Computed values

At the GLLB-SC level, trigonal GeSi3 (P3m1) shows a reciprocal of the direction-averaged inverse hole effective mass of 0.226 m₀.

At the AM05 level, tetragonal HfGeO4 (P-4m2) (remark: doubtful) shows a reciprocal of the direction-averaged inverse hole effective mass of 1.647 m₀.

According to r2SCAN+rVV10, orthorhombic ZnSn2CdO4 (Imm2) (at 3 GPa) (remark: doubtful) has a reciprocal of the direction-averaged inverse hole effective mass of 0.440 m₀.

At the DFT-PBEsol level, orthorhombic SnZrO4 (Cmmm) shows a reciprocal of the direction-averaged inverse hole effective mass of 1.685 m₀.

According to GFN1-xTB (tight binding), monoclinic MoWS2Se2 (Cm) (+0.75% biaxial strain in the (100) plane) (remark: doubtful: it relaxed to a cell whose proportions differ from the given one's by over 8%) has a reciprocal of the direction-averaged inverse hole effective mass of 0.867 m₀, a strain energy of 1.244 meV per atom and an average in-plane stress (tensile positive) of 1.438 GPa.

At the DFT-r2SCAN level, YInAlGaO6 (R3) shows a reciprocal of the direction-averaged inverse hole effective mass of 2.142 m₀.

According to DFT-PBEsol, orthorhombic GeSi15 (Amm2) has a reciprocal of the direction-averaged inverse hole effective mass of 0.210 m₀.

At the DFT-PBEsol level, orthorhombic Pb6S5Se (Amm2) (at 1 GPa) (remark: doubtful) shows a reciprocal of the direction-averaged inverse hole effective mass of 0.181 m₀.

At the DFT-PBEsol level, cubic BiZrBaNaO6 (F-43m) (+1% biaxial strain in the (001) plane, other dimensions held) (remark: doubtful) shows a reciprocal of the direction-averaged inverse hole effective mass of 1.464 m₀.

At the RPBE level, monoclinic TiSiO4 (C2) (remark: doubtful) shows a reciprocal of the direction-averaged inverse hole effective mass of 1.722 m₀.

At the PBEsol+D3(BJ) level, orthorhombic MgNa2Se2 (Ibam) (+2.4% uniaxial strain along [001]) (remark: doubtful) shows a reciprocal of the direction-averaged inverse hole effective mass of 0.555 m₀.

According to DFT-PBE, trigonal Sc2CS (P3m1) (remark: doubtful) has a reciprocal of the direction-averaged inverse hole effective mass of 1.491 m₀.

At the DFT-PBEsol level, cubic CaF2 (Fm-3m) (+1% biaxial strain in the (001) plane) shows a reciprocal of the direction-averaged inverse hole effective mass of 1.950 m₀.

According to DFT-PBE, GeSiN2O (Cm) (-1% uniaxial strain along [100]) (remark: doubtful) has a reciprocal of the direction-averaged inverse hole effective mass of 3.040 m₀.

At the DFT-PBE level, trigonal ZnMgO2 (P3m1) (-0.8% biaxial strain in the (0001) plane) shows a reciprocal of the direction-averaged inverse hole effective mass of 0.894 m₀, a strain energy of 0.986 meV per atom and an average in-plane stress (tensile positive) of -1.654 GPa.

At the DFT-PBE level, erniggliite (Tl2As2SnS6) shows a reciprocal of the direction-averaged inverse hole effective mass of 1.151 m₀.

At the DFT-PBEsol level, BaAlBO3F2 (P-62c) (-1.5% biaxial strain in the (0001) plane) (remark: doubtful) shows a reciprocal of the direction-averaged inverse hole effective mass of 3.737 m₀.

According to DFT-PBEsol, a sheet of GeSe (+1.6% uniaxial strain along a shortest lattice vector) has a reciprocal of the direction-averaged inverse hole effective mass of 0.119 m₀, a strain energy of 1.210 meV per atom and a σ_2D (uniaxial, tensile positive) of 0.667 N/m.

According to GLLB-SC, tetragonal ZnCa2N2 (I4/mmm) (+1.6% biaxial strain in the (001) plane) has a reciprocal of the direction-averaged inverse hole effective mass of 0.794 m₀.

According to DFT (LDA), orthorhombic MnS (Cmc2_1) (-0.75% uniaxial strain along [100]) (remark: doubtful) has a reciprocal of the direction-averaged inverse hole effective mass of 1.176 m₀.

According to DFT-PBE, an isolated sheet of GeSb2Te4 (+1.5% biaxial strain in its plane) (remark: doubtful: the gap is so narrow that the bands may be inverted) has a reciprocal of the direction-averaged inverse hole effective mass of 0.258 m₀.

At the DFT-PBE level, cubic BiCuK2Br6 (Fm-3m) shows a reciprocal of the direction-averaged inverse hole effective mass of 0.415 m₀.

According to DFT-PBEsol, monoclinic NbLaBa2O6 (C2/m) (+2% biaxial strain in the (001) plane) has a reciprocal of the direction-averaged inverse hole effective mass of 1.849 m₀, a strain energy of 6.394 meV per atom and an average in-plane stress (tensile positive) of 3.335 GPa.

At the DFT-PBEsol level, tetragonal Ga2AgLiS4 (I-42m) (-1.2% biaxial strain in the (001) plane) (remark: doubtful) shows a reciprocal of the direction-averaged inverse hole effective mass of 0.840 m₀.

At the GLLB-SC level, monoclinic Al3GaAsSb3 (Cm) (+1% biaxial strain in the (100) plane) shows a reciprocal of the direction-averaged inverse hole effective mass of 0.173 m₀.

According to r2SCAN+D3(BJ), monoclinic ZrBr4 (P2/c) (-3% biaxial strain in the (001) plane) (remark: doubtful) has a reciprocal of the direction-averaged inverse hole effective mass of 1.301 m₀.

At the DFT-PBEsol level, rutile SnO2 (P42/mnm) (-0.75% biaxial strain in the (110) plane) shows a reciprocal of the direction-averaged inverse hole effective mass of 1.377 m₀, a strain energy of 2.469 meV per atom and an average in-plane stress (tensile positive) of -3.973 GPa.

According to DFT-PBEsol, rhombohedral SnCdO3 (R32) (on the lattice of ZnSnO3) has a reciprocal of the direction-averaged inverse hole effective mass of 1.285 m₀.

At the DFT-PBE level, tetragonal TiHfSrBaO6 (P4/nmm) (-1.5% biaxial strain in the (001) plane) (remark: doubtful) shows a reciprocal of the direction-averaged inverse hole effective mass of 1.467 m₀.

According to DFT-PBEsol, monoclinic PbRb2GeO4 (C2) (remark: doubtful) has a reciprocal of the direction-averaged inverse hole effective mass of 3.292 m₀.

According to DFT-PBE, rhombohedral KO3Br (R3m) (-1% biaxial strain in the (0001) plane) has a reciprocal of the direction-averaged inverse hole effective mass of 1.737 m₀, a strain energy of 0.626 meV per atom and an average in-plane stress (tensile positive) of -0.399 GPa.

At the DFT-PBEsol level, Cd2MgZnTe4 (Aem2) shows a reciprocal of the direction-averaged inverse hole effective mass of 0.210 m₀.